| Compound | Case | Method | Remark | Optical permittivity along a | Optical permittivity along b | Optical permittivity along c |
|---|---|---|---|---|---|---|
| Ruddlesden-Popper phase Sr4Ti3O10 with 1 K-for-Sr and 1 Ta-for-Ti substitutions per 2 formula units | lowest-energy configuration located, stress-free cell, space-group symmetry C2, ideal RP axes chosen with a ≤ b | GGA-PBEsol | the same calculation in PBEsol on the r2SCAN+rVV10 structure missed its lab check | 5.45 | 5.44 | 5.02 |
| anatase polymorph of TiO2 with 1 Nd and 1 Ta incorporated substitutionally at Ti sites for every 16 formula units | lowest-energy configuration found, zero stress, space group P1, axes of the ideal anatase cell with a ≤ b | PBEsol on r2SCAN+rVV10 geometries | this method missed its lab check | 6.33 | 6.35 | 5.78 |
| SrZrO3/BaZrO3 superlattice (perovskite structure, (111) orientation) | 1 and 1 cation planes in turn, stress-free, space group Pmn21, pseudocubic axes a ≤ b ≤ c | GGA-PBEsol | the same calculation in PBEsol on the r2SCAN+rVV10 structure missed its lab check | 4.80 | 4.82 | 4.82 |
| perovskite BaTiO3:In,Ta (1 In_Ti + 1 Ta_Ti per 8 f.u.) | minimum-energy configuration among those sampled, fully optimized, Cm symmetry, a ≤ b ≤ c in pseudocubic notation | DFT-LDA | the same calculation in PBEsol on the r2SCAN+rVV10 structure missed its lab check | 5.74 | 5.74 | 5.53 |
| SrTiO3 perovskite with 2 Er on Ti sites and 1 oxygen vacancy per 8 f.u. | lowest-energy configuration found, zero stress, space group P1, pseudocubic axes with a ≤ b ≤ c | GGA-PBEsol | the same calculation in PBEsol on the r2SCAN+rVV10 structure missed its lab check | 5.05 | 4.93 | 4.78 |
| perovskite compound PbTiO3 | biaxially strained (110) film, ε = +2%, space group P1, pseudo-cubic frame with a ≤ b | DFT-LDA | the same calculation in PBEsol on the r2SCAN+rVV10 structure missed its lab check; one mode may be slightly unstable | 7.63 | 7.33 | 7.30 |
| perovskite compound KNbO3 | Cm phase, (110) film biaxially strained by +2%, pseudocubic setting with a ≤ b | DFT-LDA | the same calculation in PBEsol on the r2SCAN+rVV10 structure missed its lab check; functionals give different space groups; one mode may be slightly unstable | 5.80 | 5.80 | 5.24 |
| perovskite BaZrO3 with 6 Hf for Zr in 8 formula units | one quasi-random cell, stress-free, space group P4/mmm, pseudocubic axes a ≤ b ≤ c | PBEsol on r2SCAN+rVV10 geometries | this method missed its lab check | 4.78 | 4.78 | 4.78 |
| TiO2 in the rutile structure with 4 V in place of Ti and 1 vacant Ti site for every 12 formula units | most stable configuration found, cell and ions fully relaxed, P1 symmetry, ideal rutile axes (a ≤ b) | GGA-PBEsol | the same calculation in PBEsol on the r2SCAN+rVV10 structure missed its lab check | 7.12 | 7.10 | 8.22 |
| RP-structured Ca5Zr4O13 | orthorhombic Cmc2_1, stress-free, axes of the undistorted Ruddlesden-Popper cell, a ≤ b | PBEsol on r2SCAN+rVV10 geometries | this method missed its lab check | 4.54 | 4.54 | 4.44 |
| perovskite SrHfO3:Zn,La (1 Zn_Hf + 2 La_Sr per 8 f.u.) | lowest-energy configuration found, zero stress, space group P1, pseudocubic axes with a ≤ b ≤ c | PBEsol on r2SCAN+rVV10 geometries | this method missed its lab check | 4.53 | 4.59 | 4.57 |
| Ba-deficient perovskite BaTiO3 with 1 Ba-site vacancy and 2 Ba-site Gd per 8 f.u. | most stable configuration found, fully relaxed, P4mm symmetry, pseudocubic a ≤ b ≤ c | DFT-LDA | the same calculation in PBEsol on the r2SCAN+rVV10 structure missed its lab check; functionals give different forms of the perovskite cell | 6.18 | 6.18 | 5.33 |